Calculated properties

We ran PET-OMat-S (machine-learned potential) on orthorhombic CLu3 (Immm) (on the lattice of Y3C) (remark: without LO-TO splitting) and found that its highest phonon wavenumber at q = 0 (without LO–TO splitting) is 365 cm⁻¹.
We ran optPBE-vdW on trigonal Ga3InS2Te2 (P3m1) (+3.38% shear strain between [1-100] and [11-20]) and found that its lowest Γ-point phonon frequency excluding acoustic modes (imaginary reported as negative) is 14.73 cm⁻¹.
We ran DFT-PBEsol on trigonal AsBeCaH (P3m1) and found that its θD from elastic constants is 528.7 K.
When trigonal CdCl6RbSb (P312) is calculated with PET-OMat-S+D3(BJ) (machine-learned potential), the average volume per atom is 32.0 Å³/atom.